When AgAl(SeO4)2 (C2/m) is calculated with r²SCAN, the energy above hull (E_hull) is 0.0 meV per atom, the cohesive energy is 4.02 eV per atom and the density is 4.49 g/cm^3.
We ran r²SCAN on monoclinic LaEr3S6 (P21/m, monoclinic) (at 300 kelvin) and found that its median mean free path of heat carriers is 41 nm, its median velocity of the phonons responsible for heat conduction is 2.2 km s⁻¹ and its κ-weighted median phonon relaxation time is 19 ps.
We ran HSE on triclinic Li6Zr6HCl18 (P1, triclinic) and found that its ε∞ is 3.84, its refractive index n is 1.96, its Δn is 0.051, its normal-incidence reflectance below the band gap is 0.105 and its optical polarizability is 76.5 Å³ per formula unit.
We ran HSE06 + SOC on mobile holes (h⁺) in triclinic Ag2CuPO4 (P1, triclinic) and found that its thermoelectric power (TEP) at 900 K with doping of 1e+18 per cubic centimetre is 792 μV K⁻¹, its thermoelectric power (TEP) at 900 K with doping of 1e+19 per cubic centimetre is 595 μV K⁻¹, its thermoelectric power (TEP) at 900 K with doping of 1e+20 per cubic centimetre is 397 μV K⁻¹ and its thermoelectric power (TEP) at 900 K with doping of 1e+21 per cubic centimetre is 202 μV K⁻¹.
When n-type conduction in monoclinic AgGaOS (P21/c, monoclinic) is calculated with r²SCAN + SOC, the thermoelectric power (TEP) at 900 K with doping of 1e+18 per cubic centimetre is -491 μV K⁻¹, the thermoelectric power (TEP) at 900 K with doping of 1e+19 per cubic centimetre is -297 μV K⁻¹ and the thermoelectric power (TEP) at 900 K with doping of 1e+20 per cubic centimetre is -125 μV K⁻¹.
When rhombohedral Ba2LaTaO6 (R-3, rhombohedral) is calculated with r²SCAN, the ε∞ is 4.31, the ionic part of the relative permittivity is 40.6, the refractive index n is 2.08, the Δn is 0.025, the normal-incidence reflectance below the band gap is 0.122 and the optical polarizability is 20.3 Å³ per formula unit.
When CuIn5Se8 (P-42m) (at 300 K) is calculated with r²SCAN+rVV10, the frequency below which phonons contribute 50% of κL is 30 cm-1 and the frequency below which phonons contribute 90% of κL is 62 cm-1.
When mobile holes (h⁺) in tetragonal Ag2CdSiS4 (I-42m, tetragonal) is calculated with r²SCAN + SOC, the largest ratio of power factor to scattering time at room temperature is 9.6 ×10¹⁰ W/(m K² s), the largest ratio of power factor to scattering time at 600 K is 24 ×10¹⁰ W/(m K² s) and the largest ratio of power factor to scattering time at 900 K is 36 ×10¹⁰ W/(m K² s).
When mobile holes (h⁺) in cubic TaTc (Pm-3m, cubic) is calculated with HSE06 + SOC, the thermoelectric power (TEP) at room temperature with doping of 1e+18 per cubic centimetre is 4 μV K⁻¹, the thermoelectric power (TEP) at room temperature with doping of 1e+19 per cubic centimetre is 4 μV K⁻¹, the thermoelectric power (TEP) at room temperature with doping of 1e+20 per cubic centimetre is 4 μV K⁻¹ and the thermoelectric power (TEP) at room temperature with doping of 1e+21 per cubic centimetre is 4 μV K⁻¹.
We ran r²SCAN on hexagonal Nd3WO6(BO3) (P63, hexagonal) (at 300 kelvin) and found that its κL along a in a single 100 nm grain is 1.9 W/m-K, its lattice contribution to the thermal conductivity along b within one grain of size 100 nm is 1.9 W/m-K and its lattice contribution to the thermal conductivity along c within one grain of size 100 nm is 2.2 W/m-K.
We ran r²SCAN+rVV10 and r²SCAN on 3R-ZrCl2 (R3m) and found that its peak electromechanical coupling k² of the shear thickness mode is 0.0 %, its maximum e31,f of a clamped film is 0.05 C m⁻² and its max. energy harvesting FoM is 0.02 GPa.
We ran HSE06 + SOC on mobile holes (h⁺) in tetragonal SrV2F12 (P-4m2, tetragonal) (remark: The holes are so heavy that they may hop rather than move in bands, which the calculation assumes) and found that its thermoelectric power (TEP) at 900 K with doping of 1e+18 per cubic centimetre is 960 μV K⁻¹, its thermoelectric power (TEP) at 900 K with doping of 1e+19 per cubic centimetre is 763 μV K⁻¹, its thermoelectric power (TEP) at 900 K with doping of 1e+20 per cubic centimetre is 564 μV K⁻¹ and its thermoelectric power (TEP) at 900 K with doping of 1e+21 per cubic centimetre is 368 μV K⁻¹.
We ran r²SCAN and r²SCAN+rVV10 on orthorhombic SrCaMgBi2 (Cmc21, orthorhombic) and found that its refractive index na (E ∥ a) is 3.269, its nb is 3.251 and its n (E ∥ c) is 3.281.
When tetragonal InPO4 (I41/amd, tetragonal) is calculated with r²SCAN, the 1D u_rms(In) at 298 K is 0.066 Å, the 1D u_rms(P) at 298 K is 0.063 Å and the 1D u_rms(O) at 298 K is 0.086 Å.
When Ba3Fe2TiO9 (P63mc) (at 600 K) is calculated with r²SCAN+U, the lattice thermal conductivity κL in the a direction is 1.9 W/m-K, the lattice thermal conductivity along [010] is 1.9 W/m-K and the κL,c is 2.2 W/m-K.
We ran r²SCAN+U on tetragonal spinel CoMn2O4 and found that its 1D u_rms(Co) at 0 K is 0.041 Å, its 1D u_rms(Mn) at 0 K is 0.038 Å and its 1D u_rms(O) at 0 K is 0.054 Å.